r²SCAN predicts that LiErP4O12 (C2/c) has an electron mass (at 11° from the normal to the bc plane) of 0.51 m_e, an electron mass (along b) of 0.52 m_e and an electron mass (at 11° from c) of 0.57 m_e.
r²SCAN predicts that RbCd(CO3)F (P-6m2) has an electron mass (in the ab plane) of 0.40 m_e and an electron mass (along c) of 0.51 m_e.
r2SCAN+U gives V$_{2}$O$_{3}$F (Imma) an electron mass (along c) of 0.91 m_e, an electron mass (along a) of 1.3 m_e and an electron mass (along b) of 2.9 m_e.
r²SCAN predicts that Li6Pd2O7 (P-1) has an electron mass (at 18° from [1−10]) of 1.9 m_e, an electron mass (at 7° from the normal to the ab plane) of 4.1 m_e and an electron mass (at 17° from [110]) of 24 m_e.
r2SCAN+rVV10 gives Rb$_{2}$SrPb$_{2}$S$_{4}$ (C2/m) an electron mass (along b) of 0.20 m_e, an electron mass (at 19° from c) of 0.80 m_e and an electron mass (at 19° from the normal to the bc plane) of 3.2 m_e.
r2SCAN+U predicts that Sr(VO)$_{2}$(PO$_{4}$)$_{2}$·4H$_{2}$O (Cc) has an electron mass (along a) of 7.2 m_e and an electron mass (along b) of 7.7 m_e.
r²SCAN gives KMgAlH$_{6}$ (P312) an electron mass (in the ab plane) of 0.67 m_e and an electron mass (along c) of 0.35 m_e.
r2SCAN+rVV10 predicts that BaZrSe$_{3}$ (Pnma) has an electron mass (along b) of 0.23 m_e, an electron mass (along a) of 0.49 m_e and an electron mass (along c) of 0.53 m_e.